First-principles data

Compound; Case; Method; Remark; Result
zinc blende AlN with Mg on 12.5% of the cation sites and compensating vacancies on 4.17% of the N sites; stress-free, one quasi-random Al42Mg6N46 cell; r2SCAN+rVV10; -; volume/cation 21.61 Å^3
solid Ca(dme)(C5H5)2; molecular crystal, space group Fdd2, 2 formula units per primitive cell; r2SCAN-D4//rev-vdW-DF2; "the same calculation in rev-vdW-DF2 missed its lab check on differences between like compounds; melting and decomposition are ignored; this method overstates metal-organics' vapor pressures, on average over tenfold"; "decadic logarithm of the saturation pressure p_sat in Pa at 25 °C -4.1; decadic logarithm of the saturation pressure p_sat in Pa at 150 °C 2.0; decadic logarithm of the saturation pressure p_sat in Pa at 200 °C 3.5; decadic logarithm of the saturation pressure p_sat in Pa at 250 °C 4.8; T_sub(P_vap = 1 Torr) 427 K"
Ga-site Ti near the a-HfO₂/a-InGa₃Zn₂O₈ interface; layer: amorphous InGa₃Zn₂O₈, distance from interface 2: 0.5 Å, bonded atoms: 4 O; HSE06; one site in one model; "total spin magnetization in charge state 0 1 μ_B; Ti–O bond length, the shortest bond of the Ti atom, in charge state 0 1.864 Å; partial charge of the titanium atom from intrinsic atomic orbitals, charge state 0 1.42 e; maximum Hirshfeld spin moment on a single atom (Ti), charge state 0 0.87 μ_B"
adsorbed H₂ on the Al-terminated γ-phase TiAl(110) slab with a preadsorbed I coverage of 7.3 nm⁻²; simulation cell of 1.37 nm² in the surface plane; optB88-vdW//rev-vdW-DF2; "the same calculation in rev-vdW-DF2 missed its lab check on clean surfaces; the surface itself rearranges; the layer rearranges into a lower form than its reference; an adsorbed state may be short-lived; the search may have missed a lower arrangement of the layer; may include a further rebuilding of the surface"; "surface binding energy of the adsorbate, E_b (negative if bound) -0.06 eV; adsorption energy penalty vs. the clean surface (positive = weaker binding) -0.01 eV"